{"formula": "α-cristobalite SiO2(101) with 4.9 single silanols per nm²", "case": "C atom (in C7H9Ru; bonded to H, 2 C and Ru; one of 4 alike) of the adsorbed product of the step O-H* + Ru(EtCp)(dmpd) → O-Ru(EtCp)* + Hdmpd (dmpd = 2,4-dimethylpentadienyl), coverage 0.61 per nm²", "xc": "HSE06 ΔSCF on r2SCAN+rVV10 geometries", "remark": "its lab check passed, but had no case like this; the product may have lower forms", "core-level C 1s binding energy (from the vacuum level of the adsorbate-free surface, calibrated to one measured line) [eV]": 290.47}